Computed values

Formula & Space group & System & Theory & Remark & Result \\
\hline
Si0.5Ge0.5(100)-2×1 capped with one Cl per dimer atom & - & etch step (*Si)GeCl3 + *Si-Cl → *Si-*Si + GeCl4(g), where the two that stay were already bonded before the step (GeCl4 leaving, with a neighbour's Cl; once the site has reacted with 2 Cl2), Ge site, starting bonds (Å): Cl 2.17, Cl 2.17, Cl 2.17, Si 2.52, cell 1.22 nm² & RPBE//r²SCAN+rVV10 & not checked against measurements; includes the strain of a crowded layer; one random arrangement of the alloy; the atom is taken from another neighbour than the equation's & ΔE of reaction to fully separated products, at the best site located -2.23 eV \\
gaseous Zr(OMe)4(SMe2) & - & name: (dimethyl sulfide)tetramethoxozirconium & ωB97M-V//ωB97X-D3(BJ) & not checked against measurements & first vertical ionization energy 8.86 eV; adiabatic ionisation energy 7.87 eV \\
rutile tin dioxide & - & N-N pair (N_O–N_O), charge +1, spin 1/2, about C1 symmetry, nucleus: Sn with 4 O at 1.96 to 2.08 Å and 2 N at 2.09 to 2.14 Å, 2.09 Å from the atom with the most spin & DD-PBE0 on HSE06 geometries & this charge is never the stable one; the isotropic part lacks core polarization & isotropic ¹¹⁹Sn hyperfine coupling constant A_iso 332 MHz; anisotropic part (A∥ − a)/2 of the ¹¹⁹Sn hyperfine interaction -14.5 MHz \\
Fe on Ga's site with added H near the interface of Si3N4 on the polar faces of GaN & - & Ga-face GaN(0001)/Si3N4, interface no. 1, 3.2 Å on the GaN side & DFT-r2SCAN & one site in one model; its depth differs with its charge; not checked against measurements & passivation reaction energy relative to H2 molecules, with the Fermi level at GaN midgap (negative if exothermic) 0.12 eV \\
reaction BH3* + I* → BH2* + HI* on Mo(321) precovered with 6.3 I per nm² & - & 1.11 nm² of surface per periodic cell & harmonic transition-state theory on RPBE//rev-vdW-DF2 & an adsorbed state may be short-lived; the barrier may be too high, as the path starts above the reactants' lowest state; the layer rearranges into a higher form than its reference, and a lower one may exist & common logarithm of the rate constant of the back reaction in s⁻¹ per site, at 300 °C and unit coverages 5.7 \\
m-hafnium oxide & - & Ag on the Hf site, charge -2, spin 1/2, about C1 symmetry, nucleus: O with 2 Hf at 1.97 to 2.07 Å and 1 Ag at 2.07 Å, 2.07 Å from the atom with the most spin & r²SCAN on HSE06 geometries & in a test radical the isotropic part was over 25% off the all-electron value & isotropic hyperfine interaction with the oxygen-17 nucleus -57.1 MHz; ¹⁷O anisotropic hfi parameter (A∥ − a)/2 -18.5 MHz \\
amorphous Ir54Ta36N10 & - & melt-quenched & LDA on PBEsol geometries & a learned potential made the glass & D(EF) 0.56 states/(eV atom) \\
amorphous In-Ga-Zn oxide (In:Ga:Zn = 2:1:2) & - & O atom (bonded to 3 In and 1 Zn; 3.26 Å from the defect) at an O vacancy (charge +2; the missing O was bonded to 2 In, 1 Ga and 1 Zn; nearest metals Zn at 2.0 Å, Ga at 2.5 Å, In at 2.6 Å, In at 2.7 Å and Ga at 2.8 Å) & DFT-r2SCAN & such values missed their lab check; a learned potential made the glass & C_Q(¹⁷O) -2.91 MHz; ηQ 0.17 \\
the gas-phase dissociative electron attachment e⁻ + PtCpMe3 → PtMe3 + Cp⁻ & - & - & PBE0-D3(BJ)//ωB97X-D3(BJ) & not checked against measurements & thermochemical threshold at 0 K 1.41 eV \\
zinc-blende-type AlN alloyed with Ca and Sn at cation fractions of 12.5% and 12.5%, respectively & - & no applied stress, one SQS realization with cell contents Al36Ca6Sn6N48 & DFT-r2SCAN & not checked against measurements & total energy relative to the wurtzite structure 39.6 meV per formula unit \\
rhombohedral lanthanum aluminate & - & F-Mg pair (F_O–Mg_Al), lowest-energy configuration for each charge state & DD-r²SCAN & not checked against measurements & transition level ε(+1/+2) measured from the VBM 0.48 eV \\
β-silicon nitride & - & Ti-H pair (Ti_Si–H_i), spin magnetic moments of 0 and 1 μB in charge states +1 and 0, respectively, metastable in charge state 0 & HISS & - & generalised configuration coordinate offset ΔQ between the +1 and 0 charge states 1.06 amu^½ Å; largest atom displacement on changing charge state, +1/0 0.11 Å \\
MgZnO2, Pmc2₁ phase, with 6.25% of Zn replaced by Ce (1.3 × 10^21 cm^-3) & - & ordered alloy, periodic dopants in charge state q = 0, undoped lattice parameters from r2SCAN, w/o SOC & HSE06 on r²SCAN geometries & not checked against measurements & theoretical mean energy of the majority-spin Ce f level in the gap (above the valence band edge) 2.45 eV; theoretical bottom of the majority-spin Ce f level in the gap (above the valence band edge) 2.45 eV; theoretical top of the majority-spin Ce f level in the gap (above the valence band edge) 2.45 eV; filling of the majority-spin Ce f level in the gap 100 %; share on Ce of the majority-spin Ce f level in the gap 99 % \\
beta-Ga2O3 & C2/m & Be on Ga's site next to a vacancy of O, on the Ga site with 4 O neighbours at a mean 1.84 Å and the O site with 3 Ga neighbours at a mean 1.91 Å, net spin 1 μB at charge 0 and 0 μB at charge -1, in a metastable form at charge -1 & DFT-r2SCAN & one charge is never the lowest (negative U); the host also self-traps holes; such energies were too low in their lab check & vertical photoluminescence energy for hole capture at charge -1 1.15 eV \\
reaction Pt(Cp)* + H* → Pt* + CpH* on Pt(111) & - & - & r²SCAN+rVV10//rev-vdW-DF2 & the same calculation in rev-vdW-DF2 missed its lab check; the saddle is only one stage's, and another may be higher; DFT didn't follow the whole path & activation energy relative to the separately adsorbed reactants 1.30 eV \\
dimerized silicon (100)-(2×1) with one Si–H bond per dimer atom & - & reaction Si-H* + PO(OMe)3 → Si-PO(OMe)2* + MeOH (ligand exchange on a hydrogen-ended surface), calculated in a cell of 1.18 square nanometers & transition-state theory on HSE06-D3(BJ)//r²SCAN+rVV10 with a ωB97M-V cluster correction & not checked against measurements & log10(kf/s⁻¹) at 100 °C starting from the adsorbed pre-reaction complex -28.4; log10(kf/s⁻¹) at 200 °C starting from the adsorbed pre-reaction complex -19.7; log10(kf/s⁻¹) at 300 °C starting from the adsorbed pre-reaction complex -14.0; log10(kf/s⁻¹) at 400 °C starting from the adsorbed pre-reaction complex -10.1 \\
indium zinc oxide (amorphous, 1 In per 1 Zn) & - & O atom (neighbours Zn at 2.02 Å (which has 5 O), In at 2.17 Å (5 O), In at 2.18 Å (5 O), Zn at 2.29 Å (4 O); 2.66 Å from the defect) at an O vacancy (charge 0; the missing O was bonded to 2 In and 2 Zn; nearest metals In at 1.7 Å, In at 2.0 Å, Zn at 2.1 Å, Zn at 2.5 Å and In at 3.6 Å), broadened by 1 eV, energy scale aligned to the experimental peak of ZnO & r²SCAN with a full core hole & not checked against measurements; a learned potential made the glass & oxygen K-edge photoabsorption cross section at peak 1 of 2 0.99 Mb; X-ray absorption cross-section σ at the 2nd of 2 O K-edge peaks 0.79 Mb \\
a shorted capacitor of polar (Pca21) HfO2 (001) between V(110) electrodes & - & 8 cation planes thick, bcc V strained to fit the film, abrupt single-domain model, polarization counted from cubic fluorite & r²SCAN+rVV10 & not checked against measurements & E⊥ in the film (normal to the film plane, negative if opposing P) -1.8 MV/cm \\
Si3H8* + F* → SiH3SiH2SiH2* + HF* on Mo/Si-terminated tetragonal MoSi2(110) & - & - & rev-vdW-DF2 & - & dTS(Si-H), breaking bond 1.95 Å; transition-state H–F distance for the bond being formed 1.28 Å; ν‡ (magnitude of the imaginary frequency, fixed slab) 1138 cm⁻¹; net adsorbate charge at the transition state from Bader analysis -1.04 e; zero-point energy correction to the forward activation energy -0.11 eV \\
surface reaction NH3(ads) → NH2(ads) + H(ads) on Ir(211) precovered with 1.6 ethylcyclopentadienyl groups per nm² & - & 1.82 nm² of surface per periodic cell & RPBE//rev-vdW-DF2 & not checked against measurements & reaction energy E_rxn, non-interacting separate adsorbates -0.68 eV \\
C & Fd-3m & Au on C's site, charge -2, spin 1/2, about Cs symmetry, nucleus: Au with 7 C at 1.91 to 2.53 Å, part of the defect, 1.92 Å from the atom with the most spin & PBEsol on HSE06 geometries & transition-metal guests' couplings missed their lab check; the orbital term is left out, and may be large & ¹⁹⁷Au Fermi contact term a_iso -9.32 MHz; b(¹⁹⁷Au) (A∥ = A_iso + 2b) 35.1 MHz \\
NbN & P-6m2 & Cr migration by the vacancy mechanism, on Nb's site, paired with a vacancy of Nb, rich limits set by the pure elements or spontaneous vacancies, ignoring other compounds & RPBE on r²SCAN geometries & the same calculation in r2SCAN missed its lab check; diffusion in real samples may be far faster & activation energy of diffusion with equilibrium vacancies, Nb-rich 5.57 eV; activation energy of diffusion with equilibrium vacancies, N-rich 3.66 eV \\
HZO & Pc & Ta-H pair (Ta_Hf–H_i), spin magnetic moments of 1 and 0 μB in charge states -1 and -2, respectively, metastable in charge state -1 & DFT-HSE06 & a lower electronic state was found; the host also self-traps holes; such values missed their lab check & 0 K emission peak width (FWHM) for capture of a VBM hole by the -2 charge state 0.47 eV \\
hafnon (hafnium silicate) & - & Co on the Hf site, charge -3, spin 1, about C2v symmetry, nucleus: Hf with 8 O at 2.00 to 2.36 Å, 3.4 Å from the atom with the most spin, mean of 2 alike & DFT-HSE06 & - & atomic spin population (Voronoi partitioning) -0.005 electrons; d-projected spin magnetization within the atom's PAW sphere -0.005 electrons \\
short-circuited Mo(110)/Pca2_1-Hf0.5Zr0.5O2(001)/Mo(110) heterostructure & - & 8 cation planes thick, ordered alloy, bcc Mo strained to fit the film, single domain, polarization counted from cubic fluorite, with Si in place of all the outermost cations at its top interface, polarized away from the top interface & PBEsol with a finer k-mesh on r²SCAN+rVV10 geometries & the same calculation in HSE06 missed its lab check & Φn (P pointing away from the interface) 1.44 eV \\
Ag_i near the a-HfO2/a-InGaZn4O7 interface & - & 3.7 Å into amorphous InGaZn4O7 from interface 2, bonded to 4 O at charge +5 and to 3 O + 3 Zn at charge +1 & DFT-HSE06 & one site in one model; includes a wider rearrangement of the stack; involves a charge at which the stack's own anions bond to each other; the defect moves or rebonds away from this site; its depth differs with its charge & E(+3/+1) − EV, with EV of amorphous InGaZn4O7 1.12 eV; conduction band minimum of amorphous InGaZn4O7 minus the (+3/+1) charge transition level 1.36 eV; E(+3/+1) − EV, with EV of amorphous HfO2 1.14 eV; conduction band minimum of amorphous HfO2 minus the (+3/+1) charge transition level 4.41 eV \\
silicon carbide & P63mc & 6H, uniaxial tensile stress along [10-10] & DFT-r2SCAN & - & d(Si–C) of the most stretched bond at tensile strain ε = 0% 1.884 Å; d(Si–C) of the most stretched bond at tensile strain ε = 1% 1.895 Å; d(Si–C) of the most stretched bond at tensile strain ε = 2.5% 1.913 Å; d(Si–C) of the most stretched bond at tensile strain ε = 5% 1.946 Å; d(Si–C) of the most stretched bond at tensile strain ε = 7.5% 1.984 Å; d(Si–C) of the most stretched bond at tensile strain ε = 10% 2.028 Å \\
the aqueous equilibrium [Au(C3H4N2)(H2O)]⁺ ⇌ [Au(C3H4N2)(OH)] + H⁺ & - & ligand, in any protonation state: imidazole & DLPNO-CCSD(T)/CBS//B3LYP-D4 plus ωB97M-V/SMD solvation with no outer waters and a literature proton hydration energy & the same calculation in ωB97M-V/SMD missed its lab check; the method's mean absolute error on like measurements is 4.4 log units & pK_a at 25 °C 3.5 \\
rutile TiO2 & P42/mnm & vacancy of Ti, net spin 0 μB at charge -2 and 1 μB at charge -3, in a metastable form at charge -3 & HISS & one charge is never the lowest (negative U); depends on the cell's size; from an extrapolated curve; such barriers missed their lab check, and real ones can be far lower & ΔEb for electron capture, q = -2 (classical, from potential energy curves along the configuration coordinate) 0.02 eV; nonradiative electron capture barrier in the Marcus approximation, charge state -2 before capture 0.02 eV \\
amorphous multicomponent oxide with In, Ga and Zn cations in a mole ratio of 4:1:1 & - & 12 O atoms (those within 4 Å of the defect) at an O vacancy holding one H (charge -1; as H on metal; the missing O was bonded to 3 In; nearest metals In at 1.4 Å, In at 2.2 Å, In at 2.6 Å, In at 3.6 Å and Ga at 3.8 Å) & DFT-r2SCAN & not checked against measurements; a learned potential made the glass; metals trap two of the electrons, and in HSE06 such forms are almost never as stable as charge +1; includes a lasting rearrangement of the glass; without the cell's charged background, about 0.2 eV higher per unit of positive charge & mean initial-state ΔEB(O 1s) relative to the same atoms with no defect -0.07 eV \\
β-ZrF4(100) with one added ZrF4 unit & - & ligand transfer F* + Sn(acac)2 → acac* + SnF(acac), which hands acac to the added Zr atom (originally bonded to 6 F), 1.54 nm² cell & r²SCAN+rVV10 & the product has a lower form & O-Zr distance in the product between the atoms that were meant to bond 2.91 Å \\
gallium phosphide & - & Ir on the Ga site, net magnetization 3 μB (q = -1), 2 μB (q = -2) & DFT-r2SCAN & the spin is unsure; such values missed their lab check & E(q = -1, Req of q = -2) − E(q = -1, Req of q = -1) 0.19 eV; dimensionless Huang–Rhys coupling constant S for the defect relaxing in charge state -1 from its charge -2 geometry 12; effective phonon frequency ħΩ for charge state -1 in the -1/-2 configuration coordinate diagram 15 meV; E(q = -2, Req of q = -1) − E(q = -2, Req of q = -2) 0.18 eV; dimensionless Huang–Rhys coupling constant S for the defect relaxing in charge state -2 from its charge -1 geometry 11; effective phonon frequency ħΩ for charge state -2 in the -1/-2 configuration coordinate diagram 15 meV \\